| crystal | case | method | remark | average static dielectric constant | total (electronic + ionic) dielectric constant along a | εb(0) | static k value in the c direction |
|---|---|---|---|---|---|---|---|
| perovskite KTaO3 with 2 Na for K in 8 formula units | one quasi-random cell, stress-free, space group P4/mmm, pseudocubic axes a ≤ b ≤ c, single domain at 0 K and fixed strain | DFT (LDA) | the same calculation in r2SCAN+rVV10 missed its lab check; a very soft mode makes the permittivity uncertain along one axis; functionals disagree over twofold along one direction; the soft mode is very sensitive to the pseudopotentials | 270 | 244 | 244 | 321 |